## pyrite-type PdAs2 (100)/tetragonal BaTiO3 (210) interface
r2SCAN+rVV10 results
remark: this method failed a lab check: work of separation
work of separation (WoS): 1.00 J/m2

## cubic LaAlO3 (110)/tetragonal BaWO4 (101)
r2SCAN+rVV10 with HSE06 band edges results
hole barrier from LaAlO3 into BaWO4: 2.23 eV
electron barrier from BaWO4 into LaAlO3: 0.89 eV

## a-ZrO2 with an Ir3Cd metal gate
r2SCAN meta-GGA results
remark: a learned potential made the glass; this method failed a lab check: effective work function on HfO₂
metal gate effective work function: 4.183 eV

## Ag(001) on KTaO3(110) (cubic perovskite structure)
r2SCAN+rVV10 results
remark: this method failed a lab check: a work of adhesion's change between two substrates
interfacial cleavage energy: 0.63 J/m2
adhesion energy Wad (capped at twice the metal's surface energy): 0.63 J/m2
equilibrium wetting angle θeq: 121 deg

## β-AlIn0.25Ga0.75O3/β-Al1.25In0.5Ga0.25O3 on β-Ga2O3(−201)
a dielectric-dependent hybrid + SOC results
electron barrier from β-AlIn0.25Ga0.75O3 into β-Al1.25In0.5Ga0.25O3: 0.016 eV
calculated energy gap of β-AlIn0.25Ga0.75O3: 5.746 eV
calculated energy gap of β-Al1.25In0.5Ga0.25O3: 5.586 eV

## amorphous Ga0.6Ge0.4O1.24N0.31 on GaN
r2SCAN with hybrid band edges results
remark: a learned potential made the glass; this method failed a lab check: barrier for electrons
electron barrier from GaN into Ga0.6Ge0.4O1.24N0.31: 0.527 eV

## 4H-SiC channel with an a-AlNbO4 dielectric
dielectric-dependent PBE0 results
remark: a learned potential made the glass
calculated electronic band gap of the insulating layer: 5.867 eV

## 2D heterostructure ZrSe2/PtTeS
r2SCAN+rVV10 results
interlayer binding energy per unit area: 14.93 meV/Å²
interlayer distance: 3.255 Å
interface dipole barrier: -0.103 eV

## wurtzite-stannite Cu2MgSiS4 (010)/TiO2 (100) [P42/mnm] interface
r2SCAN+rVV10 results
work of separation (WoS): 0.22 J/m2
shortest distance across the interface: 2.09 Å
potential step due to the interface dipole: -0.17 eV

## tetragonal Zr3GeO8 (001)/tetragonal MoO2 (001) interface
r2SCAN+rVV10 results
remark: an idealized interface; this method failed its lab check
reciprocal of the frozen-ion interface capacitance per unit area: 3.5 m²/F
excess equivalent oxide thickness Δteq at fixed ionic positions: 1.2 Å

## cubic CuBr (110)/tetragonal ZnSnAs2 (110)
r2SCAN+rVV10 with HSE06 band edges results
remark: not checked against measurements
hole barrier from CuBr into ZnSnAs2: -0.60 eV
electron barrier from ZnSnAs2 into CuBr: 0.95 eV

## TiN deposited on Ga2AsSb (110)
r2SCAN meta-GGA results
interfacial energy: 1.93 J/m2

## film of TiAl (101) on Ca-terminated CaZrO3 (010)
r2SCAN+rVV10 results
interfacial distance: 2.27 Å

## substitutional B at the SiO2/Si(001) interface, Si site, abrupt interface model, 1.69×10¹⁴ cm⁻²
r2SCAN meta-GGA results
remark: includes band bending; an idealized interface; this method failed its lab check
electron potential energy step due to the dopant, SiO2 side minus Si side: 0.44 eV

## InAs channel with an a-AlLuO3 dielectric
r2SCAN with hybrid band edges results
remark: a learned potential made the glass; this method failed its lab check
electron barrier from InAs into AlLuO3: 3.358 eV
hole barrier from InAs into AlLuO3: 2.803 eV

## Zr2Pd deposited on AlGaAs2 (001)
r2SCAN with HSE06 band edges results
remark: this method failed its lab check
electron injection barrier: 0.76 eV
hole injection barrier: 0.98 eV

## cubic BaSnO3 (110)/cubic pyrochlore Ca2Ta2O7 (110) interface
r2SCAN+rVV10 results
work of separation (WoS): 1.15 J/m2
shortest distance across the interface: 1.97 Å
potential step due to the interface dipole: -0.15 eV

## monolayer WSe2 on RhTe2
r2SCAN+rVV10 results
unrelaxed separation energy per unit area: 0.318 J/m2
interlayer distance: 3.441 Å
contact work function: 5.179 eV
vacuum-level shift ΔE_vac upon sheet adsorption: -0.425 eV

## hexagonal Nb3Te4 (10-10) on top of rhombohedral B (01-12)
r2SCAN+rVV10 with HSE06 band edges results
remark: this method failed a lab check: a barrier's change between two metals on one substrate
electron injection barrier: 1.07 eV
hole injection barrier: 0.98 eV

## CaF2-type NiSi2 (111)/rhombohedral MoS2 (0001) interface
r2SCAN+rVV10 results
shortest distance across the interface: 2.75 Å
potential step due to the interface dipole: -0.30 eV

## cubic YP (100) on top of monoclinic Ba2ZnO3 (001)
r2SCAN+rVV10 with HSE06 band edges results
remark: this method failed a lab check: a barrier's change between two metals on one substrate
electron injection barrier: 1.78 eV
hole injection barrier: 2.69 eV

## R-3 CaSnF6(01-12) on C2/m As2Te3(100)
r2SCAN+rVV10 with HSE06 band edges results
hole barrier from CaSnF6 into As2Te3: -6.49 eV
electron barrier from As2Te3 into CaSnF6: 0.81 eV

## Mo0.25W0.75Te2 on PtS2
r2SCAN+rVV10 results
interlayer binding energy per unit area: 16.00 meV/Å²
interlayer distance: 3.603 Å
interface dipole barrier: -0.165 eV

## orthorhombic GeSe (100)/rhombohedral TlErS2 (0001) interface
r2SCAN+rVV10 results
work of separation (WoS): 0.23 J/m2
shortest distance across the interface: 3.28 Å
potential step due to the interface dipole: 0.07 eV

## rhombohedral CuInO2 (01-12)/cubic PbSe (110) interface
r2SCAN+rVV10 results
work of separation (WoS): 1.02 J/m2
shortest distance across the interface: 2.50 Å
potential step due to the interface dipole: 0.27 eV

## cubic CuI (110)/tetragonal InGaAs2 (100) [zincblende (110)] interface
r2SCAN+rVV10 results
interfacial separation energy per unit area: 0.91 J/m2
minimum film–substrate interatomic distance: 2.31 Å
interface dipole barrier: 0.01 eV

## In0.8125Al0.1875P0.8125Sb0.1875/InAs on InAs(001)
HSE06 + SOC results
electron barrier from In0.8125Al0.1875P0.8125Sb0.1875 into InAs: -0.603 eV
hole barrier from In0.8125Al0.1875P0.8125Sb0.1875 into InAs: -0.052 eV
calculated energy gap of In0.8125Al0.1875P0.8125Sb0.1875: 0.955 eV
calculated energy gap of InAs: 0.300 eV

## film of Al (001) on NiSi2 (111)
r2SCAN+rVV10 results
interfacial distance: 1.99 Å

## Pm-3m FeCo(110) on Fm-3m NiO(100)
r2SCAN+rVV10 results
shortest distance across the interface: 2.00 Å
potential step due to the interface dipole: 1.03 eV

## hexagonal AlN (10-10)/rhombohedral MgCN2 (01-12) interface
r2SCAN+rVV10 results
work of separation (WoS): 1.85 J/m2
shortest distance across the interface: 1.94 Å
potential step due to the interface dipole: 0.59 eV

## Sr on CdZnTe2(110)
r2SCAN meta-GGA results
interfacial energy: -3.54 J/m2

## Pmmn Ag3Sn(001) on P42/mnm RuO2(110)
r2SCAN+rVV10 results
work of separation (WoS): 1.53 J/m2
shortest distance across the interface: 2.15 Å
ΔΦ (Ag3Sn relative to RuO2): -1.09 eV